r2SCAN predicts that orthorhombic Cd2SnGeAs4 (Fmm2, no. 42) has a volumetric mass density of 5.534 g/cm3 and a mean distance to the closest neighbouring atom of 2.532 Å.
PBEsol gives cubic intermetallic Li3In (Fm-3m, no. 225) a volumetric mass density of 3.176 g/cm3, a mean distance to the closest neighbouring atom of 2.845 Å, a lattice parameter a of 6.571 Å and a mean distance d_avg of the 8 nearest atoms from the In site of 2.845 Å.
PBE predicts that tetragonal ordered Hg0.8Zn0.2S (I-4m2, no. 119) has a volumetric mass density of 6.692 g/cm3, a mean distance to the closest neighbouring atom of 2.533 Å, a lattice parameter a of 4.143 Å, a lattice constant c of 29.73 Å and a mean distance d_avg of the 4 nearest atoms from the S site of 2.552 Å.
PBEsol gives CrReO6 (P4mm) a volumetric mass density of 5.474 g/cm3, a mean distance to the closest neighbouring atom of 1.747 Å, a lattice parameter a of 5.130 Å, a lattice constant c of 3.851 Å and a mean distance d_avg of the 6 nearest atoms from the Re site of 1.880 Å.
rev-vdW-DF2 gives MnSeO4 (Cmcm) a volumetric mass density of 4.183 g/cm3, a mean distance to the closest neighbouring atom of 1.749 Å, a lattice parameter a of 5.627 Å, a b-axis lattice constant of 8.329 Å, a lattice constant c of 6.705 Å and a shortest Mn nearest-neighbor distance of 2.069 Å. Measurements on it find a density of 4.311 g/cm³ (α, NiSO4 type, X-ray density).
rev-vdW-DF2 gives MgFe3Se4 (P-4m2) (spins alternating (110) planes) a volumetric mass density of 5.026 g/cm3 and a mean distance to the closest neighbouring atom of 2.439 Å.
PBEsol predicts that monoclinic yttrium gallium aluminum oxide (YGa2AlO6) (Cm, no. 8) has a volumetric mass density of 5.063 g/cm3, a mean distance to the closest neighbouring atom of 1.892 Å, a lattice parameter a of 12.44 Å, a b-axis lattice constant of 3.165 Å, a lattice constant c of 5.986 Å and a lattice angle β of the conventional cell of 102.1 degrees.
PBE gives rhombohedral intermetallic AuZn3 (R-3m, no. 166) a volumetric mass density of 10.23 g/cm3, a mean distance to the closest neighbouring atom of 2.746 Å, a lattice parameter a of 2.891 Å, a lattice constant c of 26.43 Å and a mean distance d_avg of the 12 nearest atoms from the Zn site of 2.822 Å.
PBE+D3(BJ) gives trigonal ordered InSe0.75S0.25 (P3m1, no. 156) (remark: doubtful) a volumetric mass density of 5.351 g/cm3 and a lattice constant c of 16.41 Å.
PBEsol gives hexagonal strontium aluminum nitride (Sr3AlN3) (P63/m, no. 176) a volumetric mass density of 4.183 g/cm3, a mean distance to the closest neighbouring atom of 2.142 Å, a lattice parameter a of 7.552 Å, a lattice constant c of 5.333 Å and a mean distance d_avg of the 3 nearest atoms from the Al site of 1.853 Å.
PBEsol predicts that cubic intermetallic Ni3Zn (Pm-3m, no. 221) has a volumetric mass density of 9.172 g/cm3, a mean distance to the closest neighbouring atom of 2.491 Å, a lattice parameter a of 3.523 Å and a mean distance d_avg of the 12 nearest atoms from the Ni site of 2.491 Å.
PBEsol predicts that monoclinic lead zirconium hafnium selenide (Pb2ZrHfSe6) (Cm, no. 8) has a volumetric mass density of 6.179 g/cm3, a mean distance to the closest neighbouring atom of 2.589 Å, a b-axis lattice constant of 9.350 Å, a lattice constant c of 5.263 Å, a lattice angle β of the conventional cell of 98.64 degrees and a mean distance d_avg of the 4 nearest atoms from the Hf site of 2.572 Å.